Calculated properties

Heusler MnNi2Si was studied in r²SCAN, where its largest atomic moment equals 3.58 μB, its magnetisation equals 1.10 T, its size of the spin polarisation at Fermi level equals 23 % and its lead of parallel spins over the best other order equals 72 meV per magnetic atom.

Hf2TaTi3 (space group P-6m2) was studied in r²SCAN, where its largest atomic moment equals 0.58 μB, its magnetisation equals 0.05 T and its size of the spin polarisation at Fermi level equals 13 %.

Within r²SCAN, LiMnN (space group R-3m) is found to have a largest atomic moment of 3.47 μB, a magnetisation of 0.00 T and a lead of parallel spins over the best other order of -912 meV per magnetic atom.

AgO3Pt (space group Cmmm) was studied in HSE06, where its largest atomic moment equals 0.41 μB and its magnetisation equals 0.00 T.

Within r2SCAN+rVV10, EuRbS4 (space group P4/nbm) is found to have a largest atomic moment of 6.46 μB, a magnetisation of 0.00 T, a size of the spin polarisation at Fermi level of 0.0 % and a lead of parallel spins over the best other order of -13 meV per magnetic atom.

Be3Pd2Sc (space group P6/mmm) was studied in r²SCAN (remark: the magnetic order is undecided), where its largest atomic moment equals 0.11 μB, its magnetisation equals 0.06 T and its size of the spin polarisation at Fermi level equals 0.0 %.

FeRh2Zn (space group Fm-3m) was studied in r²SCAN, where its largest atomic moment equals 3.38 μB, its magnetisation equals 0.97 T, its size of the spin polarisation at Fermi level equals 18 % and its lead of parallel spins over the best other order equals 67.8 meV per magnetic atom.

Within r2SCAN+U, FeNi7O8 (space group Fm-3m) is found to have a largest atomic moment of 3.42 μB, a magnetisation of 0.16 T and a lead of parallel spins over the best other order of -101 meV per magnetic atom.